First-principles data

formula, symmetry, case, method, remark, result
alpha-Ta2C, P-3m1, -, r²SCAN + Boltzmann transport with electron-phonon scattering, this method missed its lab check on Hall coefficients for a constant mean free path, low-field Hall coefficient R_0 for H ∥ a at T = 295 K -23.6 ×10⁻¹⁰ m³/C; ordinary Hall resistivity per unit field ρ_H/B at 295 K for weak B along c (negative for electron-like conduction) -16.9 ×10⁻¹⁰ m³/C; direction-averaged ordinary low-field Hall coefficient R_H at 295 K (negative for electrons) -21.3 ×10⁻¹⁰ m³/C; phonon-limited Hall mobility at 295 K from direction-averaged transport coefficients 160 cm² V⁻¹ s⁻¹
IrScGe, Pnma, "r2SCAN cell and atomic positions, with c > a > b", LAK + Boltzmann transport with a constant relaxation time, the same calculation in r2SCAN missed its lab check on Hall coefficients for a constant mean free path; the mean Hall coefficient's sign depends on the scattering that is assumed, low-field Hall coefficient R_0 for H ∥ a at T = 295 K 23.3 ×10⁻¹⁰ m³/C; ordinary low-field Hall coefficient R_H for B ∥ b at 295 K (negative for electrons) 8.36 ×10⁻¹⁰ m³/C; ordinary Hall resistivity per unit field ρ_H/B at 295 K for weak B along c (negative for electron-like conduction) -8.46 ×10⁻¹⁰ m³/C; direction-averaged ordinary low-field Hall coefficient R_H at 295 K (negative for electrons) 7.72 ×10⁻¹⁰ m³/C
IrNaO3, Cmcm, "at the r2SCAN equilibrium geometry, lattice constants ordered a < c < b", HSE06 + Boltzmann transport with a constant relaxation time, "the same calculation in r2SCAN missed its lab check on Hall coefficients for a constant mean free path; so anisotropic that a polycrystal's value can lie far from the mean; numerically unsure, as it hardly conducts in one direction", low-field Hall coefficient R_0 for H ∥ a at T = 295 K -3.76 ×10⁻¹⁰ m³/C; ordinary low-field Hall coefficient R_H for B ∥ b at 295 K (negative for electrons) -1.44 ×10⁻¹⁰ m³/C; ordinary Hall resistivity per unit field ρ_H/B at 295 K for weak B along c (negative for electron-like conduction) 2.82 ×10⁻¹⁰ m³/C; direction-averaged ordinary low-field Hall coefficient R_H at 295 K (negative for electrons) -0.792 ×10⁻¹⁰ m³/C
Al2Nb3C, P4_132, r2SCAN lattice parameters and atomic positions, HSE06 + Boltzmann transport with a constant mean free path, the same calculation in r2SCAN missed its lab check, "295 K ordinary Hall coeff. (low field, − for electrons, + for holes) -14.5 ×10⁻¹⁰ m³/C"
KC8, Fddd, r2SCAN-optimized geometry with lattice parameters a < b < c, LAK + Boltzmann transport with a constant relaxation time, the same calculation in r2SCAN missed its lab check on Hall coefficients for a constant mean free path; a component's sign depends on the scattering that is assumed; so anisotropic that a polycrystal's value can lie far from the mean, low-field Hall coefficient R_0 for H ∥ a at T = 295 K -5.22 ×10⁻¹⁰ m³/C; ordinary low-field Hall coefficient R_H for B ∥ b at 295 K (negative for electrons) 3.47 ×10⁻¹⁰ m³/C; ordinary Hall resistivity per unit field ρ_H/B at 295 K for weak B along c (negative for electron-like conduction) 2.21 ×10⁻¹⁰ m³/C; direction-averaged ordinary low-field Hall coefficient R_H at 295 K (negative for electrons) 0.152 ×10⁻¹⁰ m³/C
Ga3Nb5, I4/mcm, r2SCAN lattice parameters and atomic positions, PBEsol + Boltzmann transport with a constant relaxation time, the same calculation in r2SCAN missed its lab check on Hall coefficients for a constant mean free path; a component's sign depends on the scattering that is assumed; may not be converged; so anisotropic that a polycrystal's value can lie far from the mean, low-field Hall coefficient R_0 for H ∥ a at T = 295 K 3.13 ×10⁻¹⁰ m³/C; ordinary Hall resistivity per unit field ρ_H/B at 295 K for weak B along c (negative for electron-like conduction) -1.17 ×10⁻¹⁰ m³/C; direction-averaged ordinary low-field Hall coefficient R_H at 295 K (negative for electrons) 1.69 ×10⁻¹⁰ m³/C
La4As3, I-43d, r2SCAN lattice parameters and atomic positions, HSE06 + Boltzmann transport with a constant relaxation time, "the same calculation in r2SCAN missed its lab check on Hall coefficients for a constant mean free path; without dispersion, so weakly bound layers or chains may lie too far apart; the mean Hall coefficient's sign depends on the scattering that is assumed", "295 K ordinary Hall coeff. (low field, − for electrons, + for holes) 1.96 ×10⁻¹⁰ m³/C"
SnGa5Ba5, P-6m2, r2SCAN lattice parameters and atomic positions, PBEsol + Boltzmann transport with a constant mean free path, the same calculation in r2SCAN missed its lab check; may not be converged, low-field Hall coefficient R_0 for H ∥ a at T = 295 K 19.1 ×10⁻¹⁰ m³/C; ordinary Hall resistivity per unit field ρ_H/B at 295 K for weak B along c (negative for electron-like conduction) -6.13 ×10⁻¹⁰ m³/C; direction-averaged ordinary low-field Hall coefficient R_H at 295 K (negative for electrons) 10.7 ×10⁻¹⁰ m³/C
AlPt2Mg3, Fd-3m, r2SCAN lattice parameters and atomic positions, r²SCAN + Boltzmann transport with a constant relaxation time, this method missed its lab check on Hall coefficients for a constant mean free path, "295 K ordinary Hall coeff. (low field, − for electrons, + for holes) -2.05 ×10⁻¹⁰ m³/C"
AlAu2, Pnma, "r2SCAN cell and atomic positions, with c > a > b", PBEsol + Boltzmann transport with a constant relaxation time, the same calculation in r2SCAN missed its lab check on Hall coefficients for a constant mean free path, low-field Hall coefficient R_0 for H ∥ a at T = 295 K 1.18 ×10⁻¹⁰ m³/C; ordinary low-field Hall coefficient R_H for B ∥ b at 295 K (negative for electrons) 0.578 ×10⁻¹⁰ m³/C; ordinary Hall resistivity per unit field ρ_H/B at 295 K for weak B along c (negative for electron-like conduction) 2.67 ×10⁻¹⁰ m³/C; direction-averaged ordinary low-field Hall coefficient R_H at 295 K (negative for electrons) 1.48 ×10⁻¹⁰ m³/C
Hg3Ca5, I4/mcm, r2SCAN lattice parameters and atomic positions, r²SCAN + Boltzmann transport with a constant relaxation time, this method missed its lab check on Hall coefficients for a constant mean free path, low-field Hall coefficient R_0 for H ∥ a at T = 295 K -0.303 ×10⁻¹⁰ m³/C; ordinary Hall resistivity per unit field ρ_H/B at 295 K for weak B along c (negative for electron-like conduction) -4.13 ×10⁻¹⁰ m³/C; direction-averaged ordinary low-field Hall coefficient R_H at 295 K (negative for electrons) -1.58 ×10⁻¹⁰ m³/C
Ag3Ca5, I4/mcm, r2SCAN lattice parameters and atomic positions, PBEsol + Boltzmann transport with a constant relaxation time, the same calculation in r2SCAN missed its lab check on Hall coefficients for a constant mean free path, low-field Hall coefficient R_0 for H ∥ a at T = 295 K -8.79 ×10⁻¹⁰ m³/C; ordinary Hall resistivity per unit field ρ_H/B at 295 K for weak B along c (negative for electron-like conduction) -4.69 ×10⁻¹⁰ m³/C; direction-averaged ordinary low-field Hall coefficient R_H at 295 K (negative for electrons) -7.43 ×10⁻¹⁰ m³/C
SnPt5P, P4/mmm, r2SCAN lattice parameters and atomic positions, HSE06 + Boltzmann transport with a constant mean free path, the same calculation in r2SCAN missed its lab check; the lattice has imaginary phonons at 295 K in one or more functionals; a component's sign depends on the scattering that is assumed, low-field Hall coefficient R_0 for H ∥ a at T = 295 K -1.28 ×10⁻¹⁰ m³/C; ordinary Hall resistivity per unit field ρ_H/B at 295 K for weak B along c (negative for electron-like conduction) -4.43 ×10⁻¹⁰ m³/C; direction-averaged ordinary low-field Hall coefficient R_H at 295 K (negative for electrons) -2.33 ×10⁻¹⁰ m³/C
Ga12PdY4, Im-3m, r2SCAN lattice parameters and atomic positions, PBEsol + Boltzmann transport with a constant relaxation time, the same calculation in r2SCAN missed its lab check on Hall coefficients for a constant mean free path, "295 K ordinary Hall coeff. (low field, − for electrons, + for holes) 3.43 ×10⁻¹⁰ m³/C"
ReTi, Pm-3m, r2SCAN lattice parameters and atomic positions, r²SCAN + Boltzmann transport with a constant relaxation time, this method missed its lab check on Hall coefficients for a constant mean free path, "295 K ordinary Hall coeff. (low field, − for electrons, + for holes) 1.31 ×10⁻¹⁰ m³/C"
Zr2SbP, P6_3/mmc, r2SCAN lattice parameters and atomic positions, r²SCAN + Boltzmann transport with a constant mean free path, this method missed its lab check, low-field Hall coefficient R_0 for H ∥ a at T = 295 K -14.3 ×10⁻¹⁰ m³/C; ordinary Hall resistivity per unit field ρ_H/B at 295 K for weak B along c (negative for electron-like conduction) -5.90 ×10⁻¹⁰ m³/C; direction-averaged ordinary low-field Hall coefficient R_H at 295 K (negative for electrons) -11.5 ×10⁻¹⁰ m³/C
Zn2AuAg, Fm-3m, r2SCAN lattice parameters and atomic positions, HSE06 + Boltzmann transport with a constant mean free path, the same calculation in r2SCAN missed its lab check, "295 K ordinary Hall coeff. (low field, − for electrons, + for holes) 0.532 ×10⁻¹⁰ m³/C"
BaSn, Cmcm, "r2SCAN structure, axes c < a < b", r²SCAN + SOC + Boltzmann transport with a constant mean free path, the same calculation in r2SCAN missed its lab check; the mean Hall coefficient's sign depends on the scattering that is assumed; so anisotropic that a polycrystal's value can lie far from the mean, low-field Hall coefficient R_0 for H ∥ a at T = 295 K -53.0 ×10⁻¹⁰ m³/C; ordinary low-field Hall coefficient R_H for B ∥ b at 295 K (negative for electrons) 35.9 ×10⁻¹⁰ m³/C; ordinary Hall resistivity per unit field ρ_H/B at 295 K for weak B along c (negative for electron-like conduction) -48.8 ×10⁻¹⁰ m³/C; direction-averaged ordinary low-field Hall coefficient R_H at 295 K (negative for electrons) -22.0 ×10⁻¹⁰ m³/C
PdLaSb, P6_3/mmc, r2SCAN lattice parameters and atomic positions, LAK + Boltzmann transport with a constant relaxation time, "the same calculation in r2SCAN missed its lab check on Hall coefficients for a constant mean free path; without dispersion, so weakly bound layers or chains may lie too far apart; so anisotropic that a polycrystal's value can lie far from the mean", low-field Hall coefficient R_0 for H ∥ a at T = 295 K 212 ×10⁻¹⁰ m³/C; ordinary Hall resistivity per unit field ρ_H/B at 295 K for weak B along c (negative for electron-like conduction) 196 ×10⁻¹⁰ m³/C; direction-averaged ordinary low-field Hall coefficient R_H at 295 K (negative for electrons) 207 ×10⁻¹⁰ m³/C
In3Au3Sr, Pmmn, r2SCAN-optimized geometry with lattice parameters a < b < c, r²SCAN + Boltzmann transport with a constant relaxation time, this method missed its lab check on Hall coefficients for a constant mean free path; a component's sign depends on the scattering that is assumed, low-field Hall coefficient R_0 for H ∥ a at T = 295 K 4.31 ×10⁻¹⁰ m³/C; ordinary low-field Hall coefficient R_H for B ∥ b at 295 K (negative for electrons) 1.24 ×10⁻¹⁰ m³/C; ordinary Hall resistivity per unit field ρ_H/B at 295 K for weak B along c (negative for electron-like conduction) -0.183 ×10⁻¹⁰ m³/C; direction-averaged ordinary low-field Hall coefficient R_H at 295 K (negative for electrons) 1.79 ×10⁻¹⁰ m³/C
SnPdCa, Pnma, "r2SCAN cell and atomic positions, with c > a > b", PBEsol + Boltzmann transport with a constant mean free path, the same calculation in r2SCAN missed its lab check, low-field Hall coefficient R_0 for H ∥ a at T = 295 K 0.955 ×10⁻¹⁰ m³/C; ordinary low-field Hall coefficient R_H for B ∥ b at 295 K (negative for electrons) -3.25 ×10⁻¹⁰ m³/C; ordinary Hall resistivity per unit field ρ_H/B at 295 K for weak B along c (negative for electron-like conduction) -3.86 ×10⁻¹⁰ m³/C; direction-averaged ordinary low-field Hall coefficient R_H at 295 K (negative for electrons) -2.05 ×10⁻¹⁰ m³/C
Pd2SrSi2, I4/mmm, r2SCAN lattice parameters and atomic positions, r²SCAN + Boltzmann transport with a constant mean free path, "this method missed its lab check; a component's sign depends on the scattering that is assumed; the bands' parts of the mean Hall coefficient nearly cancel, so unequal scattering could change even its sign", low-field Hall coefficient R_0 for H ∥ a at T = 295 K 0.263 ×10⁻¹⁰ m³/C; ordinary Hall resistivity per unit field ρ_H/B at 295 K for weak B along c (negative for electron-like conduction) 0.625 ×10⁻¹⁰ m³/C; direction-averaged ordinary low-field Hall coefficient R_H at 295 K (negative for electrons) 0.383 ×10⁻¹⁰ m³/C
InRhLa, P-62m, r2SCAN lattice parameters and atomic positions, HSE06 + Boltzmann transport with a constant mean free path, the same calculation in r2SCAN missed its lab check; a component's sign depends on the scattering that is assumed, low-field Hall coefficient R_0 for H ∥ a at T = 295 K -1.58 ×10⁻¹⁰ m³/C; ordinary Hall resistivity per unit field ρ_H/B at 295 K for weak B along c (negative for electron-like conduction) 0.074 ×10⁻¹⁰ m³/C; direction-averaged ordinary low-field Hall coefficient R_H at 295 K (negative for electrons) -1.03 ×10⁻¹⁰ m³/C
Sc3SnC, Pm-3m, r2SCAN structure, LAK + Boltzmann transport with a constant relaxation time, the same calculation in r2SCAN missed its lab check on Hall coefficients for a constant mean free path, "295 K ordinary Hall coeff. (low field, − for electrons, + for holes) -3.84 ×10⁻¹⁰ m³/C"
NiNbP, Pnma, "r2SCAN cell and atomic positions, with c > a > b", r²SCAN + Boltzmann transport with a constant mean free path, "this method missed its lab check; the mean Hall coefficient's sign depends on the scattering that is assumed; the bands' parts of the mean Hall coefficient nearly cancel, so unequal scattering could change even its sign", low-field Hall coefficient R_0 for H ∥ a at T = 295 K 15.7 ×10⁻¹⁰ m³/C; ordinary low-field Hall coefficient R_H for B ∥ b at 295 K (negative for electrons) 15.4 ×10⁻¹⁰ m³/C; ordinary Hall resistivity per unit field ρ_H/B at 295 K for weak B along c (negative for electron-like conduction) -24.5 ×10⁻¹⁰ m³/C; direction-averaged ordinary low-field Hall coefficient R_H at 295 K (negative for electrons) 2.20 ×10⁻¹⁰ m³/C
Pd4La3, R-3, r2SCAN lattice parameters and atomic positions, r²SCAN + SOC + Boltzmann transport with a constant mean free path, the same calculation in r2SCAN missed its lab check; the mean Hall coefficient's sign depends on the scattering that is assumed; so anisotropic that a polycrystal's value can lie far from the mean, low-field Hall coefficient R_0 for H ∥ a at T = 295 K -1.61 ×10⁻¹⁰ m³/C; ordinary Hall resistivity per unit field ρ_H/B at 295 K for weak B along c (negative for electron-like conduction) 1.29 ×10⁻¹⁰ m³/C; direction-averaged ordinary low-field Hall coefficient R_H at 295 K (negative for electrons) -0.645 ×10⁻¹⁰ m³/C
HfSiTe, P4/nmm, r2SCAN lattice parameters and atomic positions, HSE06 + Boltzmann transport with a constant relaxation time, "the same calculation in r2SCAN missed its lab check on Hall coefficients for a constant mean free path; without dispersion, so weakly bound layers or chains may lie too far apart; so anisotropic that a polycrystal's value can lie far from the mean", low-field Hall coefficient R_0 for H ∥ a at T = 295 K -0.952 ×10⁻¹⁰ m³/C; ordinary Hall resistivity per unit field ρ_H/B at 295 K for weak B along c (negative for electron-like conduction) 0.957 ×10⁻¹⁰ m³/C; direction-averaged ordinary low-field Hall coefficient R_H at 295 K (negative for electrons) -0.316 ×10⁻¹⁰ m³/C
PdZr2Sb3, P-4m2, r2SCAN lattice parameters and atomic positions, LAK + Boltzmann transport with a constant relaxation time, the same calculation in r2SCAN missed its lab check on Hall coefficients for a constant mean free path; a component's sign depends on the scattering that is assumed; so anisotropic that a polycrystal's value can lie far from the mean, low-field Hall coefficient R_0 for H ∥ a at T = 295 K 7.88 ×10⁻¹⁰ m³/C; ordinary Hall resistivity per unit field ρ_H/B at 295 K for weak B along c (negative for electron-like conduction) -0.308 ×10⁻¹⁰ m³/C; direction-averaged ordinary low-field Hall coefficient R_H at 295 K (negative for electrons) 5.15 ×10⁻¹⁰ m³/C
KCu2Se2, I4/mmm, r2SCAN structure, LAK + Boltzmann transport with a constant mean free path, the same calculation in r2SCAN missed its lab check; so anisotropic that a polycrystal's value can lie far from the mean, low-field Hall coefficient R_0 for H ∥ a at T = 295 K 5.52 ×10⁻¹⁰ m³/C; ordinary Hall resistivity per unit field ρ_H/B at 295 K for weak B along c (negative for electron-like conduction) 2.98 ×10⁻¹⁰ m³/C; direction-averaged ordinary low-field Hall coefficient R_H at 295 K (negative for electrons) 4.67 ×10⁻¹⁰ m³/C
Os5Sc2B4, Pbam, "structure optimized with r2SCAN, axes chosen so that b > a > c", HSE06 + Boltzmann transport with a constant relaxation time, "the same calculation in r2SCAN missed its lab check on Hall coefficients for a constant mean free path; its Fermi surface is small, so slight doping could change this greatly; so anisotropic that a polycrystal's value can lie far from the mean", low-field Hall coefficient R_0 for H ∥ a at T = 295 K 23.5 ×10⁻¹⁰ m³/C; ordinary low-field Hall coefficient R_H for B ∥ b at 295 K (negative for electrons) -153 ×10⁻¹⁰ m³/C; ordinary Hall resistivity per unit field ρ_H/B at 295 K for weak B along c (negative for electron-like conduction) -30.6 ×10⁻¹⁰ m³/C; direction-averaged ordinary low-field Hall coefficient R_H at 295 K (negative for electrons) -53.3 ×10⁻¹⁰ m³/C
Sn3PdSr, I4mm, r2SCAN lattice parameters and atomic positions, r²SCAN + Boltzmann transport with a constant mean free path, "this method missed its lab check; a component's sign depends on the scattering that is assumed; the bands' parts of the mean Hall coefficient nearly cancel, so unequal scattering could change even its sign", low-field Hall coefficient R_0 for H ∥ a at T = 295 K -0.963 ×10⁻¹⁰ m³/C; ordinary Hall resistivity per unit field ρ_H/B at 295 K for weak B along c (negative for electron-like conduction) 4.70 ×10⁻¹⁰ m³/C; direction-averaged ordinary low-field Hall coefficient R_H at 295 K (negative for electrons) 0.924 ×10⁻¹⁰ m³/C
AuHf, P4/nmm, r2SCAN lattice parameters and atomic positions, r²SCAN + Boltzmann transport with a constant mean free path, this method missed its lab check; a component's sign depends on the scattering that is assumed, low-field Hall coefficient R_0 for H ∥ a at T = 295 K 0.496 ×10⁻¹⁰ m³/C; ordinary Hall resistivity per unit field ρ_H/B at 295 K for weak B along c (negative for electron-like conduction) 0.972 ×10⁻¹⁰ m³/C; direction-averaged ordinary low-field Hall coefficient R_H at 295 K (negative for electrons) 0.655 ×10⁻¹⁰ m³/C